Computed values

compound & symmetry & system & method & result \\
\hline
orthorhombic Ag1 S1 Sc1 Se2 Sr1 & Cmcm, no. 63 & (110) surface, 7.7 Å slab & r2SCAN meta-GGA & computed VBM–CBM gap 1.9 eV \\
Mo1 Ru2 & - & (0001) film, approx. thickness 13 Å, Co instead of the outermost Ru & WC & density of electronic states g(E) within roughly 0.2 eV on either side of the Fermi level 1.132 states/eV per atom; spin polarization P close to the Fermi level -16.27 %; largest on-site spin moment 0.813 Bohr magnetons \\
rhombohedral Sc1 Se2 Y1 & R3m, no. 160 & (11-20) surface, 5.7 Å slab & HSE06 hybrid DFT & E$_{vac}$ − E$_{F}$ 3.1 eV \\
tetragonal Co2 Ga2 Hf2 Ir1 Rh1 & P-4m2, no. 115 & - & OFR2 & computed VBM–CBM gap 0.0 eV \\